## CuAgSb2Te2S2 (Pm, No. 6)
HSE06 results
computed Eg: 1.1 eV

## CoTc3Th2 (C2/m, No. 12)
r2SCAN results
enthalpy of formation: -0.1 eV atom⁻¹

## Pb2S (P4/nmm)
r²SCAN+rVV10 results
density: 8.88 g/cc
decomposition energy (negative if stable): 23 meV atom⁻¹
E_coh: 3.52 eV atom⁻¹
density of states at the Fermi level: 0.18 per eV per atom

## MoV2O5 (C2/c, No. 15)
r²SCAN+U results
net magnetic moment μ: 0.0 μB/atom

## GaFeMg (Cmcm, No. 63)
PET-OMat, harmonic, on a structure that the potential relaxed and DFT didn't results
lowest zone-center optical phonon frequency (MLIP, imaginary shown as negative): 83 1/cm
ω_max(Γ) (MLIP, no LO-TO splitting): 300 1/cm
phonon ω_min over cell-doubling q (ML potential, < 0 if imaginary): 52 1/cm
largest imaginary phonon frequency from a machine-learning potential (given as negative, 0 if none): 0 1/cm
maximum phonon frequency (machine-learning potential): 300 1/cm
first moment of the normalised phonon DOS from a machine-learned potential: 179 1/cm

## NbCo2BaN3 (P21/m, No. 11)
HSE06 results
atomic volume: 14 Å3/atom

## Rh6MnMo (P-6m2, No. 187)
r²SCAN+rVV10 results
atomic volume: 14 Å3/atom

## AlSrO2F (Pna21, No. 33)
r2SCAN results
net magnetic moment μ: 0.0 μB/atom

## ZnSnN2 (P3m1)
r²SCAN+rVV10 results
bulk elastic modulus: 183 GPa

## BeCuO2 (P42/mmc, No. 131)
r²SCAN+U+rVV10 results
enthalpy of formation: -1.9 eV atom⁻¹

## Pd5Ca (P6/mmm, No. 191)
r2SCAN results
net magnetic moment μ: 0.0 μB/atom

## VBO4 (I-4, No. 82)
HSE06 results
computed smallest direct gap: 4.63 eV
density: 2.38 g/cc
decomposition energy (negative if stable): -8 meV atom⁻¹

## Sr2AlGeRu2O10 (Pc, No. 7)
r²SCAN+U results
net magnetic moment μ: 0.1 μB/atom

## VMnO3 (P-1, No. 2)
r²SCAN+U results
net magnetic moment μ: 0.0 μB/atom

## LaF (P-3m1, No. 164), without spin polarization
r2SCAN results
enthalpy of formation: -2.9 eV atom⁻¹

## NiCo3Fe4 (11-4) surface (P2/m, No. 10)
r2SCAN results
work function Φ: 4.9 eV

## SbN (010) surface (Pca21, No. 29)
r2SCAN results
surface energy per unit area: 0.0 J/m²

## CuTiF6 (P-1)
r²SCAN+U results
largest atomic magnetic moment: 0.83 μ_B
saturation magnetization: 0.00 T
ferromagnetic stabilization energy relative to the lowest competing magnetic order: -1 meV per magnetic atom

## Fe2SBr2 (C2/m)
r²SCAN+rVV10 results
atomic volume: 21 Å3/atom

## Sr-åkermanite (Sr2MgSi2O7) (P-421m)
r2SCAN results
net magnetic moment μ: 0.0 μB/atom

## Sn4Pd4Co3ZrSc3 (R3m, No. 160)
PBEsol results
bulk elastic modulus: 135 GPa

## ZrBi2CaS6 (P21/m, No. 11)
r2SCAN results
enthalpy of formation: -1.2 eV atom⁻¹

## AlPt2Mn2Si (P21/m, No. 11)
r2SCAN results
remark: the magnetic order is undecided
largest atomic magnetic moment: 3.97 μ_B
saturation magnetization: 1.04 T
magnitude of the spin polarization at the Fermi level: 25 %
ferromagnetic stabilization energy relative to the lowest competing magnetic order: 3 meV per magnetic atom

## Ga3Fe4Mn (I4/mmm, No. 139)
r2SCAN results
enthalpy of formation: -0.1 eV atom⁻¹